Computed values

Crystal & Space group & Case & measured & Functional & Result \\
\hline
In3GaGeTe4 & Pa-3 & - & - & r2SCAN+rVV10 & ρ 5.83 g cm⁻³; energy above the convex hull of competing phases 78 meV/atom; cohesive energy 3.09 eV per atom \\
BaY3Pt4 & No. 31 & - & - & DFT-r2SCAN & ρ 10.32 g cm⁻³; cohesive energy 5.85 eV per atom; D(E_F) 0.54 per eV per atom \\
Y4InN5 & R-3m & - & - & DFT-r2SCAN & ρ 6.31 g cm⁻³; cohesive energy 5.84 eV per atom \\
KInTe2 & No. 122 & - & - & r2SCAN+rVV10 & ρ 4.36 g cm⁻³; energy above the convex hull of competing phases 76 meV/atom; cohesive energy 2.95 eV per atom \\
Mo5Pd3 & No. 12 & nonmagnetic calculation & - & DFT-r2SCAN & ρ 10.78 g cm⁻³; cohesive energy 5.07 eV per atom; D(E_F) 0.682 per eV per atom \\
Zn2GaPN4 & No. 7 & - & - & DFT-r2SCAN & ρ 5.61 g cm⁻³; energy above the convex hull of competing phases -35 meV/atom; cohesive energy 4.15 eV per atom \\
Tc3Si & P42/n & - & Tc3Si (phase not stated): density = 9.822 g/cm³ (X-ray) & DFT-PBEsol & ρ 9.77 g cm⁻³; energy above the convex hull of competing phases 56 meV/atom; D(E_F) 0.78 per eV per atom \\
AlZr3Ge2Se3 & No. 59 & - & - & DFT-r2SCAN & ρ 6.52 g cm⁻³; energy above the convex hull of competing phases 4 meV/atom; cohesive energy 5.15 eV per atom; D(E_F) 0.19 per eV per atom \\
Sr2Fe2O5 & No. 46 & - & - & DFT-r2SCAN & ρ 5.02 g cm⁻³; energy above the convex hull of competing phases -7 meV/atom; cohesive energy 5.40 eV per atom \\
Ba3Ga3NbSi2O14 & No. 150 & - & - & DFT-r2SCAN & ρ 5.03 g cm⁻³; energy above the convex hull of competing phases -14 meV/atom; cohesive energy 5.93 eV per atom \\
La2ZnO2Te2 & No. 137 & - & - & DFT-r2SCAN & ρ 6.31 g cm⁻³; energy above the convex hull of competing phases 26 meV/atom; cohesive energy 5.29 eV per atom \\
Ti2Nb3S4 & No. 12 & - & - & DFT-PBEsol & ρ 5.64 g cm⁻³; energy above the convex hull of competing phases 45 meV/atom; D(E_F) 0.46 per eV per atom \\
V2Mo2O11 & No. 59 & - & - & r2SCAN+rVV10 & ρ 4.25 g cm⁻³; energy above the convex hull of competing phases 34 meV/atom; cohesive energy 5.80 eV per atom \\
foordite SnNb2O6 & - & - & - & DFT-r2SCAN & ρ 5.67 g cm⁻³; energy above the convex hull of competing phases -28 meV/atom; cohesive energy 6.27 eV per atom \\
Pt14CuGe & P2/m & - & - & DFT-r2SCAN & ρ 19.77 g cm⁻³; energy above the convex hull of competing phases 39 meV/atom; cohesive energy 5.54 eV per atom; D(E_F) 1.33 per eV per atom \\
BaB2O4 & I422 & - & BaB2O4 (β, R3c): density = 3.85 g/cm³ (calculated from X-ray cell, X-ray diffraction) & DFT-r2SCAN & ρ 3.26 g cm⁻³; cohesive energy 6.31 eV per atom \\